Simulation summary

DFT (r2SCAN) predicts that the Ge_Cd defect in CdTe (total magnetic moment 1 μB for q = +1 and 0 μB for q = 0) (remark: such values missed their lab check) has a relaxation energy in charge state +1, from the equilibrium geometry of charge state 0 of 0.24 eV, an electron–phonon coupling strength (Huang–Rhys factor) in charge state +1, from the geometry of charge state 0 of 19, an effective phonon energy at charge +1, +1/0 configuration coordinate of 12 meV, a relaxation energy in charge state 0, from the equilibrium geometry of charge state +1 of 0.26 eV, an electron–phonon coupling strength (Huang–Rhys factor) in charge state 0, from the geometry of charge state +1 of 21 and an effective phonon energy at charge 0, +1/0 configuration coordinate of 12 meV.
DFT (r2SCAN) gives Re on Ti's site in rutile TiO2 (P42/mnm) (net spin 1 μB at charge +2 and 2 μB at charge +1, in a metastable form at charge +1) (remark: depends on the cell's size; from an extrapolated curve; such values missed their lab check) a relaxation energy in charge state +1, from the equilibrium geometry of charge state +2 of 0.64 eV and an electron–phonon coupling strength (Huang–Rhys factor) in charge state +1, from the geometry of charge state +2 of 12.
DFT (r2SCAN) predicts that the Ir_Ti defect in antiferrodistortive SrTiO3 (total magnetic moment 2 μB for q = +1 and 1 μB for q = 0) (remark: depends on the cell's size; may include a distortion of the host itself; such values missed their lab check) has a relaxation energy in charge state +1, from the equilibrium geometry of charge state 0 of 0.72 eV, an electron–phonon coupling strength (Huang–Rhys factor) in charge state +1, from the geometry of charge state 0 of 13, an effective phonon energy at charge +1, +1/0 configuration coordinate of 42 meV, a relaxation energy in charge state 0, from the equilibrium geometry of charge state +1 of 0.73 eV, an electron–phonon coupling strength (Huang–Rhys factor) in charge state 0, from the geometry of charge state +1 of 13 and an effective phonon energy at charge 0, +1/0 configuration coordinate of 43 meV.
DD-r2SCAN predicts that the (Ti_Ga + H_i) complex in β-Ga2O3 (C2/m, no. 12) (Ga site surrounded by 6 O atoms averaging 2.00 Å away, m_tot(q = +2) = 0 μB, m_tot(q = +1) = 1 μB, q = +1 not in its ground-state configuration) (remark: the pair isn't bound at some charges; such values missed their lab check) has a relaxation energy in charge state +2, from the equilibrium geometry of charge state +1 of 1.13 eV, an electron–phonon coupling strength (Huang–Rhys factor) in charge state +2, from the geometry of charge state +1 of 19, an effective phonon energy at charge +2, +2/+1 configuration coordinate of 56 meV, a relaxation energy in charge state +1, from the equilibrium geometry of charge state +2 of 1.16 eV, an electron–phonon coupling strength (Huang–Rhys factor) in charge state +1, from the geometry of charge state +2 of 20 and an effective phonon energy at charge +1, +2/+1 configuration coordinate of 53 meV.